Simulation summary

r2SCAN+rVV10 run on hexagonal Cr3Mn3Ir2 in P-6m2 finished: formation energy = 0.20 eV atom⁻¹